First-principles data

DFT (r2SCAN) predicts that Be2OF2 [Cmc21] has a net magnetic moment μ of 0.0 μB/atom.

DFT (r2SCAN) predicts that rhombohedral YB₃O₆ [R3] has a modulus of rigidity (G) of 100 GPa and an E of 254 GPa.